* the reaction MoF5* → MoF4* + F* on Mo(110) precovered with 23.2 B per nm², 1.12 nm² cell: rev-vdW-DF2 (remark: the saddle has no imaginary mode on a rigid slab) Mo-F distance in the transition state (breaking bond) 3.05 Å, net Bader charge on the adsorbate in the transition state -1.02 e, zero-point correction to the forward barrier -0.02 eV
* (111)-oriented CaF2 surface, reaction Ca* + NH3(g) → Ca(NH3)* at a top Ca atom (originally bonded to 7 F), cell area 1.52 nm²: rev-vdW-DF2//r2SCAN+rVV10 (remark: not checked against measurements) reaction energy of the ligand's uptake -0.57 eV
* amorphous indium gallium oxide with an atomic In:Ga ratio of 1:1, O atom (bonded to 3 Ga; 2.53 Å from the defect) at an O vacancy holding two H (charge +2; as one H on metal and a hydroxyl; the missing O was bonded to 1 In and 2 Ga; nearest metals Ga at 1.6 Å, In at 2.1 Å, Ga at 2.7 Å, Ga at 3.0 Å and In at 3.2 Å): r²SCAN (remark: such values missed their lab check; a learned potential made the glass) quadrupole coupling C_Q of ¹⁷O 4.54 MHz, field-gradient asymmetry η 0.53
* acid ionization [Si(OH)4](aq) ⇌ H⁺(aq) + [SiO(OH)3]⁻(aq): LC-ωPBE-D3(BJ)/SMD//B3LYP-D4 with no outer waters and a literature proton hydration energy (remark: the same calculation in ωB97M-V/SMD missed its lab check; the method's mean absolute error on like measurements is 4.1 log units) pKa at 25 °C 14.9
* C-type Sc2O3, interstitial Na: HSE (remark: a lower state may be missing; the carriers may be the host's own; this method missed its lab check on levels) emission width at 300 K (hole capture at charge 0) 0.67 eV
* Si(110) surface with all other surface sites capped by H, reaction SnH3* → SnH* + H2(g) (elimination from an adsorbed fragment; the group's H leaves with one of its own H atoms) at two bonded surface atoms (Ge-SnH3 and Ge-H), surface supercell of 1.25 nm²: transition-state theory on HSE06-D3(BJ)//r2SCAN+rVV10 (remark: not checked against measurements; a higher saddle may lie on the way; the surface rearranged as it relaxed) log10 of the rate constant of crossing the barrier in s⁻¹ (400 °C) 2.8, log10 of the rate constant of crossing the barrier in s⁻¹ (600 °C) 5.2, log10 of the rate constant of crossing the barrier in s⁻¹ (800 °C) 6.6, log10 of the rate constant of crossing the barrier in s⁻¹ (1000 °C) 7.7
* gaseous InF2I, name: difluoroiodoindium: B2GP-PLYP-D3(BJ)//ωB97X-D3(BJ) (remark: not checked against measurements; probably a little low, as the bonds to iodine come out too short) vertical electron affinity 1.29 eV, anion vertical detachment energy 3.31 eV
* S at the coincidence interface of Cu(001) with TiN(001), one solute atom per 0.83 nm², matched at 13:9 surface cells, rotated by 33.7°, TiN strained by 1.5% and 1.5%: RPBE (remark: the same calculation in r2SCAN missed its lab check; an idealized interface, with no sites tried inside the TiN) Rice-Wang change in the work of separation per solute atom (negative if embrittling) (solute on the TiN fracture surface) -0.20 eV
* bare Ru(0001), reaction TiCl4 → TiCl3* + Cl* at a full inhibitor layer of acetylacetone (enol) (bound by Hacac → C5H7O2* + ½ H2; 2.5 per nm²), 1.57 nm² cell, gas at 10 Pa: transition-state theory on r2SCAN+rVV10 (remark: not checked against measurements; from a constrained structure, not a true saddle; other bonds change too; the inhibitors move aside, over an unknown barrier; the product can fall back, so it assumes a further step that takes 1 s; the top may be a constrained point on the way into the layer; with estimated vibrations) log10 of the net rate per site in s⁻¹, ignoring competing reactions (150 °C) 1.6, log10 of the net rate per site in s⁻¹, ignoring competing reactions (250 °C) -1.1, log10 of the net rate per site in s⁻¹, ignoring competing reactions (350 °C) -3.0
* a-In2O3, O atom (neighbours In at 2.04 Å (which has 5 O), In at 2.07 Å (5 O), In at 2.16 Å (5 O); 2.89 Å from the defect) at an O vacancy (charge 0; the missing O was bonded to 4 In; nearest metals In at 1.6 Å, In at 2.1 Å, In at 2.1 Å and In at 2.7 Å): r2SCAN ΔSCF (remark: not checked against measurements; a learned potential made the glass; it may ionize in a larger cell) core-level O 1s binding-energy shift (relative to its element's mean in the defect-free film) 0.28 eV
* an isolated pair of neutral Si and Tc atoms, lowest electronic state found: scalar-relativistic r2SCAN highest occupied orbital energy (0.2 Å apart) -4.58 eV, highest occupied orbital energy (0.25 Å apart) -4.58 eV, highest occupied orbital energy (0.3 Å apart) -4.55 eV, highest occupied orbital energy (0.35 Å apart) -4.48 eV, highest occupied orbital energy (0.4 Å apart) -3.96 eV, highest occupied orbital energy (0.45 Å apart) -3.78 eV
* O-bound Ru(CO)3(TMM·H) complex from the reaction of Ru(TMM)(CO)3 (TMM = trimethylenemethane) with surface O-H on amorphous TiO2 having 4.1 OH per nm², reaction Ru(CO)3(tmm·H)* + H2 → RuH(CO)3* + tmm·H2, supercell area of 1.46 nm²: optB88-vdW//r2SCAN+rVV10 (remark: not checked against measurements; one patch of a glass that a learned potential made) activation barrier (from the adsorbed state) 1.36 eV, transition-state energy (relative to the separated reactants) 1.26 eV, reaction energy (from the separated reactants to the adsorbed products) -0.69 eV, reaction energy (from the separated reactants to the separated products) 0.99 eV, reaction energy (from the separated reactants to the separated products, with the surface annealed) 0.42 eV, desorption energy of the gaseous product 1.67 eV
* bare m-HfO2(-111) surface, ordered monolayer of the amine C4H11N (R-NH2 → RNH2*, R = butyl), Γ = 2.29 molecules nm⁻², 1/cell: rev-vdW-DF2 (remark: this kind of calculation missed its lab check; such tilts were far too large) tilt of the tails from the surface normal 73 degrees
* a-InGaZnO4, Zn atom (bonded to 4 O; 1.80 Å from the defect) at an O vacancy (charge +2; the missing O was bonded to 2 Ga and 1 Zn; nearest metals Zn at 1.8 Å, Ga at 2.2 Å, Ga at 2.3 Å, Zn at 2.9 Å and Zn at 3.4 Å): r²SCAN (remark: not checked against measurements; a learned potential made the glass; without the cell's charged background, about 0.2 eV higher per unit of positive charge; with the core hole its sign may differ) initial-state Zn 1s binding-energy shift (relative to its element's mean in the defect-free film) -0.26 eV, initial-state Zn 1s binding-energy shift (relative to the same atom without the defect) -0.01 eV
* Ti2SnC MAX phase (#194): PBEsol + Boltzmann transport (remark: the same calculation in r2SCAN missed its lab check) phonon-limited resistivity at 373 K (along a) 14.2 μΩ cm, phonon-limited resistivity at 373 K (along c) 32.6 μΩ cm, phonon-limited resistivity at 373 K (averaged over directions) 17.5 μΩ cm
* the gas-phase ion-pair formation e⁻ + GaCl3(CO) → GaCl2(CO)⁺ + Cl⁻ + e⁻: ωB97M-V//ωB97X-D3(BJ) (remark: not checked against measurements) thermochemical threshold energy at 0 K 8.15 eV
* RuAl (#221), under hydrostatic tension: r²SCAN (remark: not checked against measurements; run without spin, though a magnetic state lies lower at the highest stress; approximate; only a few wavevectors were tested) true stress at the first instability (by a soft phonon) 35.2 GPa, engineering mean linear strain at the first instability 11.8 %
* non-crystalline In–Ga–Zn oxide with [In]:[Ga]:[Zn] = 1:3:2, Zn atom (bonded to 5 O at 2.02 to 2.43 Å), quenched, defect-free, sample ID 7: r²SCAN (remark: such values missed their lab check; a learned potential made the glass) quadrupole coupling C_Q of ⁶⁷Zn -15.8 MHz, field-gradient asymmetry η 0.39
* zinc-blende CdS (F-43m), Ni on Cd's site, with the pure elements as reservoirs: r2SCAN with HSE06 band edges (remark: not checked against measurements) formation energy with Fermi level in mid gap 1.25 eV, most stable charge with Fermi level in mid gap 0.00 e
* bare NiSi (010) substrate (Pnma axes, b < a, c), Cl atom (bonded to Ti, and to Si of the surface; one of 2 alike) of intact adsorbed TiCl4, adsorbed at a surface density of 0.89 × 10¹⁴ per cm²: r2SCAN ΔSCF on r2SCAN+rVV10 geometries (remark: not checked against measurements; the thin slab distorts; the surface is metastable, as it has a lower form; may be in another magnetic state; at best metastable, as a reacted form is lower) core-level Cl 2p3/2 binding-energy shift (relative to Cl bonded to Ti in gaseous TiCl4, after adding the adsorbate-free surface's work function) -2.23 eV, initial-state part of the Cl 2p3/2 shift (relative to Cl bonded to Ti in gaseous TiCl4, after adding the adsorbate-free surface's work function) 0.37 eV, final-state (screening) part of the Cl 2p3/2 shift (relative to Cl bonded to Ti in gaseous TiCl4, after adding the adsorbate-free surface's work function) -2.60 eV
* interstitial H in amorphous In-Ga oxide (In:Ga = 1:5), 180-atom sample no. 6: r2SCAN + transition-state theory (remark: a learned potential made the glass; the activation energy is too high, to judge by measurements) activation energy of the defect's diffusivity (charge +1, 100 to 400 °C) 1.58 eV, log10 of the diffusivity's Arrhenius prefactor in cm²/s (charge +1, 100 to 400 °C) -1.4
* Pd5ZnP (#123): HSE (remark: not checked against measurements) product ρλ of resistivity and mean free path (constant mean free path, along a) 17.9 ×10⁻¹⁶ Ω m², product ρλ of resistivity and mean free path (constant mean free path, along c) 13.0 ×10⁻¹⁶ Ω m², product ρλ of resistivity and mean free path (constant mean free path, averaged over directions) 15.9 ×10⁻¹⁶ Ω m²
* FeB-type TiB, monocrystalline with (010) top facet, current flow along [001], zero surface specularity: r2SCAN + a Boltzmann size-effect model (remark: not checked against measurements; its bulk resistivity comes from a calculation that missed its lab check) thin-film resistivity at 295 K (5 nm thick) 44.0 μΩ cm, thin-film resistivity at 295 K (10 nm thick) 32.5 μΩ cm, thin-film resistivity at 295 K (20 nm thick) 26.8 μΩ cm
* RuSi (#221), V_Si–B complex, B with 4 Ru and 1 Si neighbors, incl. vacancy formation, μ_B from B2H6 with H2 released, μ_Si from pure Si: r2SCAN+rVV10 on rescaled r2SCAN geometries (remark: not checked against measurements) solution energy (without zero-point energy) 1.71 eV, solution energy (with zero-point energy from r2SCAN) 1.36 eV